How well do first-principles methods describe NiAs-type FeSb (P63/mmc)?

Formation energy: calculated: r²SCAN 0.09 eV/atom | expt.: -10 kJ/mol, or -0.0518 eV/atom (formation enthalpy, 298 K); -10 kJ/mol, or -0.052 eV/atom (formation enthalpy)
Density: calculated: r²SCAN 7.99 g/cm³ | expt.: 8.05 g/cm³ (hexagonal, X-ray diffraction)